Crystal; Symmetry; System; Functional; Remark; Result
(110) vanadium nitride surface; I4_1md, No. 109; 6.6 Å film; r2SCAN+rVV10; -; EA 3.02 eV
211 MAX phase vanadium aluminum carbide; -; O_C, 1 in 8; PBEsol; -; density of states within about 0.4 eV of the Fermi energy 0.567 states/eV per atom
dititanium carbide; I4_1/amd, No. 141; Li_Ti, 1 in 16; WC; -; density of states within about 0.4 eV of the Fermi energy 0.630 states/eV per atom
AcScTeO6; P312, No. 149; -; PBEsol; -; Debye temperature from elastic constants 390.1 K
Ba2CaS3; P-3m1; Cs substituting for Ba, 1 in 8; r2SCAN; -; "calculated max. energy gap near EF 2.569 eV; calculated gap between the highest occupied and lowest unoccupied levels 0.000 eV"
(11-20) AuCoS2 surface; P6_3/mmc, No. 194; 8.3 Å film; PBEsol; -; surface energy per unit area 0.86 J/m2
LiNiH3; Pm-3m, No. 221; F_H, 1 in 24; LDA; doubtful: it includes the strain energy of another functional's geometry; energy of substitution -2.17 eV
NbMoSSe3; Pmm2; neutral Se-on-S antisite, 24-atom cell, from the pure elements; r2SCAN; doubtful: it includes the strain energy of another functional's geometry; E_f 0.42 eV
Hf4Ni4Bi3Sb; Fmm2, No. 42; -; r2SCAN+D3(BJ); -; mean atomic volume 21.4 Å^3/atom
NdTl3; Pm-3m, No. 221; V_Nd^0, 32-atom cell; PBEsol; -; "density of states within about 0.4 eV of the Fermi energy 1.801 states/eV per atom; spin polarization P close to the Fermi level 8.18 %; M_tot per cell 3.349 μB; highest spin moment of any atom 3.452 μB"
(100) Sr2Cu3O5 surface; Cmmm, No. 65; 7.8 Å film; r2SCAN; -; work function 4.28 eV
ScNaNbVO7; P1, No. 1; -; PET-OMat-S (machine-learned potential); -; "isotropic aggregate VS 3.049 km s⁻¹; Debye temperature from elastic constants 416.7 K"
HfNbAg; P4/nmm; (100) surface, 8.5 Å film; r2SCAN+D3(BJ)-ATM+SOC; -; surface energy per unit area 2.26 J/m2
SrZnCdGa2; C2, No. 5; -; PBEsol; -; mean atomic volume 21.1 Å^3/atom
PtPd3Ni4Si8; Pm, No. 6; V_Si^0 (site 5 of 6), 32-atom cell, from the pure elements; r2SCAN; -; E_f 1.14 eV
(010) CrPtNi3 surface; C2/m, No. 12; 5.4 Å film; r2SCAN; -; "mean distance to the closest neighbouring atom 2.336 Å; film thickness measured between the outermost atomic centers 3.617 Å; minimum nearest-neighbour distance 1.766 Å"
La2VPt3Si4; P-4m2; Zn substituting for Si (site 2 of 3), 1 in 16; r2SCAN; -; energy of substitution 0.54 eV
Ba6NO3F2; C2/m; (010) surface, 11.7 Å film; r2SCAN; -; "mean distance to the closest neighbouring atom 2.605 Å; film thickness measured between the outermost atomic centers 9.828 Å; minimum nearest-neighbour distance 2.461 Å"
LaRhSn3; I4mm, No. 107; V_La^0, 25-atom cell, from the pure elements; r2SCAN; -; E_f 3.49 eV
MnIr5; -; thin film exposing the (010) face, about 11 Å thick, with Pt for the outermost Ir; PBEsol; -; "mean distance to the closest neighbouring atom 2.650 Å; thickness t measured between outermost atomic centres 9.387 Å; substituent–host NN distance in the slab 2.660 Å"
CrGaSe3; Cmc21; -; r2SCAN+rVV10; -; "length of lattice vector a 3.772 Å; b-axis length 19.27 Å; cell length c 6.153 Å; ρ_calc 5.327 g/cc; mean distance to the closest neighbouring atom 2.416 Å; average interlayer distance d 9.635 Å"
MgZn3Bi2Sb2N8; P1, No. 1; -; MACE-MPA-0+D3(BJ) (machine-learned potential); doubtful: it relaxed to a cell whose proportions differ from the given one's by over 8%; mean atomic volume 14.7 Å^3/atom
(110) Ru2CoCuAl2 surface; P4/mmm, No. 123; 4.1 Å film; HSE06; -; "density of states within about 0.2 eV of the Fermi energy 0.445 states/eV per atom; spin polarization P close to the Fermi level 14.20 %; highest spin moment of any atom 1.647 μB"
Ni8Ga2Sb; -; thin film exposing the (001) face, about 11 Å thick (on the ordered crystal's own axes), with Ru for the outermost Ni; r2SCAN; doubtful; work function 4.36 eV